First-principles data

Q: What does scalar-relativistic r2SCAN give for the sodium–molybdenum neutral-atom pair in isolation (screened-to-unscreened ratio of the internuclear potential, for the lowest state found) (remark: not checked against measurements)?
A: The Coulomb screening function at an internuclear distance of 1.1 Å is 0.00954, the Coulomb screening function at an internuclear distance of 1.2 Å is 0.00701, the Coulomb screening function at an internuclear distance of 1.3 Å is 0.00517, the Coulomb screening function at an internuclear distance of 1.4 Å is 0.00384, the Coulomb screening function at an internuclear distance of 1.5 Å is 0.00288 and the Coulomb screening function at an internuclear distance of 1.6 Å is 0.00213.

Q: What does scalar-relativistic r2SCAN give for an isolated pair of neutral S and Lu atoms (lowest electronic state found, the interaction energy over the bare nuclei's repulsion) (remark: not checked against measurements)?
A: The Coulomb screening function at an internuclear distance of 0.6 Å is 0.0314, the Coulomb screening function at an internuclear distance of 0.7 Å is 0.0214, the Coulomb screening function at an internuclear distance of 0.8 Å is 0.0151, the Coulomb screening function at an internuclear distance of 0.9 Å is 0.0106, the Coulomb screening function at an internuclear distance of 1 Å is 0.00737 and the Coulomb screening function at an internuclear distance of 1.1 Å is 0.00512.

Task: estimate the scalar-relativistic r2SCAN result for an isolated pair of neutral C and La atoms (lowest electronic state found, the interaction energy over the bare nuclei's repulsion) (remark: not checked against measurements; r2SCAN's free La atom has a configuration that isn't the lowest in CCSD(T)).
Answer: Coulomb screening function at an internuclear distance of 0.8 Å 0.0240, Coulomb screening function at an internuclear distance of 0.9 Å 0.0168, Coulomb screening function at an internuclear distance of 1 Å 0.0113, Coulomb screening function at an internuclear distance of 1.1 Å 0.00721, Coulomb screening function at an internuclear distance of 1.2 Å 0.00423 and Coulomb screening function at an internuclear distance of 1.3 Å 0.00212

Q: What does scalar-relativistic r2SCAN give for the iodine–platinum neutral-atom pair in isolation (screened-to-unscreened ratio of the internuclear potential, for the lowest state found) (remark: not checked against measurements)?
A: The Coulomb screening function at an internuclear distance of 0.4 Å is 0.0592, the Coulomb screening function at an internuclear distance of 0.45 Å is 0.0464, the Coulomb screening function at an internuclear distance of 0.5 Å is 0.0372, the Coulomb screening function at an internuclear distance of 0.6 Å is 0.0250, the Coulomb screening function at an internuclear distance of 0.7 Å is 0.0168 and the Coulomb screening function at an internuclear distance of 0.8 Å is 0.0115.

Task: estimate the scalar-relativistic r2SCAN result for the silicon–rhenium neutral-atom pair in isolation (screened-to-unscreened ratio of the internuclear potential, for the lowest state found) (remark: not checked against measurements; lacks spin-orbit coupling, which matters here).
Answer: Coulomb screening function at an internuclear distance of 0.9 Å 0.0111, Coulomb screening function at an internuclear distance of 1 Å 0.00770, Coulomb screening function at an internuclear distance of 1.1 Å 0.00534, Coulomb screening function at an internuclear distance of 1.2 Å 0.00371, Coulomb screening function at an internuclear distance of 1.3 Å 0.00253 and Coulomb screening function at an internuclear distance of 1.4 Å 0.00166

Q: What does scalar-relativistic r2SCAN give for an isolated pair of neutral B and Al atoms (lowest electronic state found, the interaction energy over the bare nuclei's repulsion) (remark: not checked against measurements)?
A: The Coulomb screening function at an internuclear distance of 1.3 Å is 0.00941, the Coulomb screening function at an internuclear distance of 1.4 Å is 0.00508, the Coulomb screening function at an internuclear distance of 1.5 Å is 0.00170, the Coulomb screening function at an internuclear distance of 1.6 Å is -0.000829 and the Coulomb screening function at an internuclear distance of 1.8 Å is -0.00388.

Q: What does scalar-relativistic r2SCAN give for the chromium–krypton neutral-atom pair in isolation (screened-to-unscreened ratio of the internuclear potential, for the lowest state found) (remark: not checked against measurements)?
A: The Coulomb screening function at an internuclear distance of 1.2 Å is 0.00521, the Coulomb screening function at an internuclear distance of 1.3 Å is 0.00380, the Coulomb screening function at an internuclear distance of 1.4 Å is 0.00279, the Coulomb screening function at an internuclear distance of 1.5 Å is 0.00204, the Coulomb screening function at an internuclear distance of 1.6 Å is 0.00150 and the Coulomb screening function at an internuclear distance of 1.8 Å is 0.000827.

Q: What does scalar-relativistic r2SCAN give for an isolated pair of neutral Sc and Te atoms (lowest electronic state found, the interaction energy over the bare nuclei's repulsion) (remark: not checked against measurements)?
A: The Coulomb screening function at an internuclear distance of 1.2 Å is 0.00610, the Coulomb screening function at an internuclear distance of 1.3 Å is 0.00444, the Coulomb screening function at an internuclear distance of 1.4 Å is 0.00324, the Coulomb screening function at an internuclear distance of 1.5 Å is 0.00233, the Coulomb screening function at an internuclear distance of 1.6 Å is 0.00161 and the Coulomb screening function at an internuclear distance of 1.8 Å is 0.000566.

Q: What does scalar-relativistic r2SCAN give for the sulfur–zinc neutral-atom pair in isolation (screened-to-unscreened ratio of the internuclear potential, for the lowest state found) (remark: not checked against measurements)?
A: The Coulomb screening function at an internuclear distance of 1.1 Å is 0.00640, the Coulomb screening function at an internuclear distance of 1.2 Å is 0.00441, the Coulomb screening function at an internuclear distance of 1.3 Å is 0.00291, the Coulomb screening function at an internuclear distance of 1.4 Å is 0.00179, the Coulomb screening function at an internuclear distance of 1.5 Å is 0.000978 and the Coulomb screening function at an internuclear distance of 1.6 Å is 0.000399.

Task: estimate the scalar-relativistic r2SCAN result for an isolated pair of neutral C and Ne atoms (lowest electronic state found, the interaction energy over the bare nuclei's repulsion) (remark: not checked against measurements).
Answer: Coulomb screening function at an internuclear distance of 0.3 Å 0.232, Coulomb screening function at an internuclear distance of 0.35 Å 0.193, Coulomb screening function at an internuclear distance of 0.4 Å 0.158, Coulomb screening function at an internuclear distance of 0.45 Å 0.128, Coulomb screening function at an internuclear distance of 0.5 Å 0.103 and Coulomb screening function at an internuclear distance of 0.6 Å 0.0668

Q: What does scalar-relativistic r2SCAN give for an isolated pair of neutral Sc and W atoms (lowest electronic state found, the interaction energy over the bare nuclei's repulsion) (remark: not checked against measurements; lacks spin-orbit coupling, which matters here)?
A: The Coulomb screening function at an internuclear distance of 1 Å is 0.00593, the Coulomb screening function at an internuclear distance of 1.1 Å is 0.00402, the Coulomb screening function at an internuclear distance of 1.2 Å is 0.00269, the Coulomb screening function at an internuclear distance of 1.3 Å is 0.00174, the Coulomb screening function at an internuclear distance of 1.4 Å is 0.00107 and the Coulomb screening function at an internuclear distance of 1.5 Å is 0.000619.

Q: What does scalar-relativistic r2SCAN give for the nitrogen–xenon neutral-atom pair in isolation (screened-to-unscreened ratio of the internuclear potential, for the lowest state found) (remark: not checked against measurements)?
A: The Coulomb screening function at an internuclear distance of 1.1 Å is 0.00944, the Coulomb screening function at an internuclear distance of 1.2 Å is 0.00644, the Coulomb screening function at an internuclear distance of 1.3 Å is 0.00436, the Coulomb screening function at an internuclear distance of 1.4 Å is 0.00296, the Coulomb screening function at an internuclear distance of 1.5 Å is 0.00204 and the Coulomb screening function at an internuclear distance of 1.6 Å is 0.00145.

Task: estimate the scalar-relativistic r2SCAN result for an isolated pair of neutral Re and Pt atoms (lowest electronic state found, the interaction energy over the bare nuclei's repulsion) (remark: not checked against measurements).
Answer: Coulomb screening function at an internuclear distance of 0.45 Å 0.0411, Coulomb screening function at an internuclear distance of 0.5 Å 0.0320, Coulomb screening function at an internuclear distance of 0.6 Å 0.0195, Coulomb screening function at an internuclear distance of 0.7 Å 0.0125, Coulomb screening function at an internuclear distance of 0.8 Å 0.00816 and Coulomb screening function at an internuclear distance of 0.9 Å 0.00540

Q: What does scalar-relativistic r2SCAN give for the gold–bismuth neutral-atom pair in isolation (screened-to-unscreened ratio of the internuclear potential, for the lowest state found) (remark: not checked against measurements; lacks spin-orbit coupling, which matters here)?
A: The Coulomb screening function at an internuclear distance of 2 Å is 4.58e-05, the Coulomb screening function at an internuclear distance of 2.2 Å is -2.45e-05 and the Coulomb screening function at an internuclear distance of 2.4 Å is -5.51e-05.

Task: estimate the scalar-relativistic r2SCAN result for the oxygen–iodine neutral-atom pair in isolation (screened-to-unscreened ratio of the internuclear potential, for the lowest state found) (remark: not checked against measurements).
Answer: Coulomb screening function at an internuclear distance of 0.5 Å 0.0700, Coulomb screening function at an internuclear distance of 0.6 Å 0.0475, Coulomb screening function at an internuclear distance of 0.7 Å 0.0334, Coulomb screening function at an internuclear distance of 0.8 Å 0.0240, Coulomb screening function at an internuclear distance of 0.9 Å 0.0171 and Coulomb screening function at an internuclear distance of 1 Å 0.0116

Task: estimate the scalar-relativistic r2SCAN result for the zinc–niobium neutral-atom pair in isolation (screened-to-unscreened ratio of the internuclear potential, for the lowest state found) (remark: not checked against measurements).
Answer: Coulomb screening function at an internuclear distance of 0.7 Å 0.0227, Coulomb screening function at an internuclear distance of 0.8 Å 0.0151, Coulomb screening function at an internuclear distance of 0.9 Å 0.0104, Coulomb screening function at an internuclear distance of 1 Å 0.00736, Coulomb screening function at an internuclear distance of 1.1 Å 0.00522 and Coulomb screening function at an internuclear distance of 1.2 Å 0.00370